Simulation summary

Compound; Space group; Case; Theory; Remark; Result
Hg3SSe2; P3m1; -; r²SCAN; -; "lattice constant a 4.317 Å; lattice constant c 21.21 Å; density 7.683 g/cm³; mean distance to the nearest neighbour 2.633 Å; shortest distance from Se to its first shell of neighbours 2.664 Å; longest distance from Se to its first shell of neighbours 2.699 Å"
Mo₄ZrN₄; I4/m; -; HSE06; -; density of states within about 0.2 eV of the Fermi level 0.330 states/eV per atom
Zr₂MnHg; P4/mmm; at 7.5 gigapascals; vdW-DF3-opt2; -; "density of states within about 0.2 eV of the Fermi level 0.833 states/eV per atom; mean Fermi velocity 3.273 10⁵ m/s"
Sr2MgReO6; I4/m; -; PBEsol; -; "density of states within about 0.2 eV of the Fermi level 0.416 states/eV per atom; spin polarisation near the Fermi level 60.13 %; largest spin moment on one atom 0.668 μB"
AgGaTe₂; R3m; -; PET-OMAD-S (machine-learned potential); -; energy relative to the P-4m2 order 60.48 meV/atom
C12H8AgN5O3; C2; -; r2SCAN+D3(BJ); -; hole mass (harmonic mean over directions) 4.004 m_e
Sc₂LiCu₂; I4/mmm; -; MACE-MPA-0 (machine-learned potential); -; lowest optical phonon at the zone centre (negative if imaginary) 95.36 cm⁻¹
TiNbNi₂Zn₂; P-3m1; -; PBEsol; -; volume 13 Å³ per atom
InGa₂Al₃N₆; P3m1; -1.5% biaxial strain parallel to (0001); PBEsol; -; "lattice constant a 3.150 Å; lattice constant c 15.78 Å; density 5.133 g/cm³; mean distance to the nearest neighbour 1.915 Å; shortest distance from In to its first shell of neighbours 2.058 Å; longest distance from In to its first shell of neighbours 2.165 Å"
ordered As₂S₁.₅Te₁.₅; -; two-dimensional structure, -3% equibiaxial in-plane strain; r²SCAN; doubtful; electron affinity 5.0 eV
ordered Ir₂Si₀.₅Ge₀.₅; Pmn2₁; sheared by +1.8% between the [100] and [001] axes; v2-sregTM; -; density of states within about 0.4 eV of the Fermi level 0.508 states/eV per atom
Fe₈Co₃Pt₂Ni₃; Amm2; +1.6% biaxial strain parallel to (100); r²SCAN; -; "density of states within about 0.4 eV of the Fermi level 0.748 states/eV per atom; spin polarisation near the Fermi level -63.14 %; largest spin moment on one atom 3.040 μB"
BaScB2O6; R-3; +2% uniaxial strain along [1-100], other dimensions held; r²SCAN; doubtful: the cell may not be fully relaxed; shortest distance from Ba to its first shell of neighbours 2.952 Å
ordered Ga₀.₃₇₅Al₀.₆₂₅P₀.₈₇₅As₀.₁₂₅; R3m; +1.5% biaxial strain in (0001), no Poisson relaxation; r²SCAN; -; computed band gap 1.9 eV
ordered Mg₀.₅Zn₀.₅O; I-42d; -0.75% biaxial strain parallel to (001); PBEsol; -; "energy relative to the unstrained cell 0.479 meV/atom; mean in-plane stress, positive in tension -0.788 GPa"
DyCu₂Si₂; I4/mmm; uniaxial [001] strain of +2%; PBEsol; -; uniaxial stress, positive in tension 3.328 GPa